Q: What does transition-state theory on rev-vdW-DF2//r²SCAN+rVV10 give for bis(ethylbenzene)molybdenum adsorbed on bare amorphous HfO2 (1.19 nm² cell) (remark: this method missed its lab check on desorption; crowded by its periodic images; one patch of a glass that a learned potential made)?
A: The Arrhenius activation energy of molecular desorption (250 °C) is 1.18 eV, the log10 of the rate constant of molecular desorption in s⁻¹ (150 °C) is 4.7, the log10 of the rate constant of molecular desorption in s⁻¹ (250 °C) is 7.4, the log10 of the rate constant of molecular desorption in s⁻¹ (350 °C) is 9.3 and the log10 of the rate constant of molecular desorption in s⁻¹ (450 °C) is 10.5.

Task: estimate the transition-state theory on rev-vdW-DF2//r²SCAN+rVV10 result for the reaction Mo(CO)6 → Mo(CO)5* + CO* at a full inhibitor layer of octylphosphonic acid (bound by OctPO3H2 → PC8H18O3* + ½ H2; 5.0 per nm²), less one molecule per cell, on pristine (100) surface of TiN (1.78 nm² slab cell, gas phase at 10 Pa) (remark: not checked against measurements; a surface atom is drawn up, over an unknown barrier; from a constrained structure, not a true saddle; its electronic state is in doubt; the final products' energy is unknown; with estimated vibrations).
Answer: log10 of the net rate per site in s⁻¹, ignoring competing reactions (150 °C) -83.0, log10 of the net rate per site in s⁻¹, ignoring competing reactions (250 °C) -67.5 and log10 of the net rate per site in s⁻¹, ignoring competing reactions (350 °C) -56.9

Q: What does r²SCAN+rVV10 give for the reaction N-H* + MoO2Cl2 → N-MoOCl2(OH)* at a full inhibitor layer of butanethiol (bound by BuSH + NH2* → C4H9S* + NH3; 3.4 per nm²), less one molecule per cell, on Si(100)(2×1) saturated with one NH2/H pair per dimer (all NH2 on one side of the row) (slab cell with a surface area of 1.18 nm²) (remark: not checked against measurements)?
A: The transition-state energy (relative to the separated reactants) is 0.56 eV, the activation barrier (from the adsorbed state) is 1.74 eV, the shift of the transition-state energy by the inhibitor (inhibited less uninhibited surface, each at its best site) is 1.28 eV and the reaction energy (from the separated reactants to the adsorbed products) is -0.56 eV.

Q: What does rev-vdW-DF2//r²SCAN+rVV10 give for TiI4 adsorbed on a full inhibitor layer of butanethiol (bound by BuSH → C4H9S* + ½ H2; 5.7 per nm²) on clean (0001) facet of Ru (slab cell with a surface area of 1.57 nm²) (remark: not checked against measurements)?
A: The molecular adsorption energy (negative if bound) is -0.69 eV.

Task: estimate the transition-state theory on optB88-vdW//r²SCAN+rVV10 result for HfCl4 adsorbed on a full inhibitor layer of butanethiol (bound by BuSH → C4H9S* + ½ H2; 5.3 per nm²) on W(110) with a (2×1) array of threefold-coordinated O adatoms at a coverage of 0.5 ML (1.70 nm² slab cell, gas phase at 10 Pa) (remark: not checked against measurements; with estimated vibrations).
Answer: log10 of the equilibrium fractional coverage by the intact molecule, ignoring reactions (250 °C) -8.6

Task: estimate the r²SCAN+rVV10 result for (1-ethyl-1,4-cyclohexadiene)(ethylbenzene)ruthenium adsorbed on a full inhibitor layer of 3-hexyne (bound by hexyne → C6H9* + ½ H2; 2.7 per nm²) on bare Cu(111) (1.48 nm² cell).
Answer: shortest distance from the molecule's Ru to an inhibitor's H 2.92 Å, height of the precursor's Ru above the undisturbed layer's top heavy atom 2.5 Å and net Bader charge of the adsorbed molecule 0.02 e

Task: estimate the rev-vdW-DF2//r²SCAN+rVV10 result for the reaction Si-H* + Hf(NEtMe)4 → Si-Hf(NEtMe)3* + HNEtMe (Hf(NEtMe)4 = tetrakis(ethylmethylamido)hafnium) on α-cristobalite SiO2(101) surface with 4.9 Si-H groups per nm² (slab cell with a surface area of 1.63 nm²) (remark: r2SCAN+rVV10 missed its lab check on barriers).
Answer: activation barrier (from the adsorbed state) 1.18 eV and transition-state energy (relative to the separated reactants) 0.57 eV

Task: estimate the rev-vdW-DF2//r²SCAN+rVV10 result for the reaction Ru(chd)(CO)3 → Ru(CO)3* + chd* (Ru(chd)(CO)3 = tricarbonyl(1,3-cyclohexadiene)ruthenium) on model ruthenium native oxide, disordered RuO2 on Ru(0001), OH density 3.8 per nm² (slab cell with a surface area of 1.57 nm²) (remark: r2SCAN+rVV10 missed its lab check on barriers; a lower, reacted state exists; its electronic state is in doubt; one patch of a glass that a learned potential made; the saddle may be that of another motion).
Answer: activation barrier (from the adsorbed state) 1.65 eV